First-principles data

With r2SCAN meta-GGA, we obtain for the Mössbauer hyperfine parameters of 119Sn in Zr₆GaSn (Pm3̄) a tin isomer shift referenced to SnO₂ or CaSnO₃ of 1.53 mm/s and a Mössbauer quadrupole splitting of tin of 0.00 mm/s. Calculations on the Mössbauer hyperfine parameters of 119Sn in Ca₃InSn₂ (P4/mmm) with r2SCAN meta-GGA yield a tin isomer shift referenced to SnO₂ or CaSnO₃ of 2.29 mm/s, a Mössbauer quadrupole splitting of tin of 0.54 mm/s, a Sn-site V_zz of -6.55 ×10²¹ V/m² and an EFG asymmetry parameter η at the Sn site of 0.00. Calculations on the Mössbauer hyperfine parameters of 119Sn in Mg₂Ag₉Sn (P4/mmm) with r2SCAN meta-GGA yield a tin isomer shift referenced to SnO₂ or CaSnO₃ of 2.03 mm/s. Calculations on the Mössbauer hyperfine parameters of 119Sn in AgAu₄Sn (C2/m) with r2SCAN meta-GGA yield a tin isomer shift referenced to SnO₂ or CaSnO₃ of 2.21 mm/s, a Mössbauer quadrupole splitting of tin of 0.29 mm/s, a Sn-site V_zz of -3.28 ×10²¹ V/m² and an EFG asymmetry parameter η at the Sn site of 0.57.